Simulation summary

DFT-r2SCAN predicts that substitutional Cu on the Si site at the Lomer dislocation core in silicon (No. 227) (Burgers vector 1/2⟨110⟩, line along ⟨110⟩, glide plane (001), core structure: 5/7 ring, one defect per 15.4 Å of line) (remark: the crystal between the cell's cores is strongly sheared) has a nearest-neighbour distance of Cu in the bulk, charge state -1 of 2.28 Å and a Lowdin charge of Cu, bulk defect in charge state -1 of 0.78 e.
DFT-r2SCAN gives interstitial copper at the 30° Shockley partial with an antimony core in gallium antimonide (No. 216) (Burgers vector 1/6⟨112⟩, line along ⟨110⟩, glide plane (111), core structure: glide set, with its core atoms paired along the line, one defect per 17.3 Å of line) a nearest-neighbour distance of Cu in the bulk, charge state +1 of 2.59 Å and a Lowdin charge of Cu, bulk defect in charge state +1 of 0.77 e.